Simulation summary

## amorphous InGaZnO₄, O atom (bonded to 2 In, 1 Ga and 1 Zn; 3.22 Å from the defect) at an O vacancy holding two H (charge +2; as one H on metal and a hydroxyl; the missing O was bonded to 3 In and 1 Zn; nearest metals In at 1.8 Å, Zn at 2.0 Å, In at 2.4 Å, In at 2.6 Å and Ga at 3.5 Å)
HSE06 on r2SCAN geometries results
remark: such values missed their lab check; a learned potential made the glass; includes a lasting rearrangement of the glass
C_Q (e²qQ/h) of ¹⁷O: -3.29 MHz